DFT results

| compound | case | method | remark | adsorption energy E_ads (negative = exothermic) [eV] |
|---|---|---|---|---|
| MoCl5 adsorbed on α-quartz SiO2(0001) with 9.7 geminal silanols per nm² | coverage 0.70 per nm², intact | HSE06-D3//r²SCAN+rVV10 | the same calculation in r2SCAN+rVV10 missed its lab check | -0.87 |